Calculated properties

melt-quenched amorphous HfSiOxNy (Hf:Si = 81:19, O:N = 64:36)
functional: r2SCAN meta-GGA
remark: a learned potential made the glass
low-frequency dielectric constant: 18.744

amorphous Al57B22Ge16Ti5 oxide
functional: r2SCAN meta-GGA
remark: a learned potential made the glass
low-frequency dielectric constant: 7.753

melt-quenched amorphous Hf0.73Si0.15Bi0.12O1.94
functional: r2SCAN meta-GGA
remark: a learned potential made the glass
low-frequency dielectric constant: 17.687

amorphous Ta39La26Zr22Hf13 oxide
functional: r2SCAN meta-GGA
remark: a learned potential made the glass
low-frequency dielectric constant: 21.552

melt-quenched amorphous Hf0.68Ta0.26Zr0.06O2.13
functional: r2SCAN meta-GGA
remark: a learned potential made the glass
low-frequency dielectric constant: 18.656

melt-quenched amorphous Ti0.86Te0.14O2
functional: r2SCAN meta-GGA
remark: a learned potential made the glass
low-frequency dielectric constant: 27.747

melt-quenched amorphous Ge0.14Si0.19Se0.31S0.36
functional: r2SCAN meta-GGA
remark: a learned potential made the glass
low-frequency dielectric constant: 5.781

melt-quenched amorphous AlHfOxNy (Al:Hf = 86:14, O:N = 74:26)
functional: r2SCAN meta-GGA
remark: a learned potential made the glass
low-frequency dielectric constant: 10.950